According to vdW-DF2, SiMe3Cl adsorbed on bare tetragonal W2N(001), of the β-Mo2N type (undissociated, 0.68 molecules/nm²) (remark: the surface is metastable, as it has a lower form; at best metastable, as a reacted form is lower in r2SCAN+rVV10) has a shortest bond from adsorbate Cl to surface W of 2.74 Å.